GaLuO3 (Cm) by PBE+D4 → conduction-band effective mass 0.40 mₑ